KGaO2 (space group Pna21), on the lattice of KAlO2 by HISS (remark: without LO-TO splitting) → ω_max(Γ) 871 cm-1
MnAu2 (space group I4/mmm) by HSE06 hybrid DFT → magnetic moment 1.44 μB per atom; vs measured: saturation moment per atom = 1.16 μB (in a saturating field, field-induced ferromagnetic state, above 20 kOe)
KRhTe2 (space group R-3m) by PBEsol0 → calculated minimum vertical band gap 1.997 eV
Sr4BrCl7 (space group Pm) by HSE06 hybrid DFT → heat of formation -2.63 eV per atom
Mn2FeZn (space group P4/mmm) by HISS (remark: doubtful: it relaxed to a cell whose proportions differ from the given one's by over 8%) → N(E) within ~0.2 eV of E_F 0.213 states/eV per atom, spin polarisation near the Fermi level 18.14 %, largest atomic spin magnetic moment 4.247 μB
Mg4LaSi3 (space group P4/mmm) by DFT-LDA → heat of formation -0.35 eV per atom
Ti4Ta4SeS3 (space group I4mm) by r2SCAN+D3(BJ) → N(E) within ~0.4 eV of E_F 0.508 states/eV per atom, maximum zone-centre vibrational frequency of the computational cell 363.4 cm-1, TiTaSe–TiTaS mixing energy (P4/nmm endmembers as reference) 3.761 meV/atom
TaRuBi (space group F-43m) by HSE03 → calculated E_gap 1.07 eV